DFT (r2SCAN) gives interstitial O at the Si core of the Frank partial of vacancy type in SiC (P63mc) (4H polytype, Burgers vector 1/4[0001], line along ⟨11-20⟩, fault plane (0001), lowest core structure found, one defect per 12.3 Å of line) a shortest interatomic distance to O at the core in charge state 0 of 1.64 Å, a q_Löwdin(O) at the dislocation core, defect charge q = 0 of -0.80 e, a distance from the dislocation core center to the most stable site, q = 0 of 1.1 Å and a ΔV/V (Voronoi) of its most favorable site in the clean core (q = 0) of 8.8 %.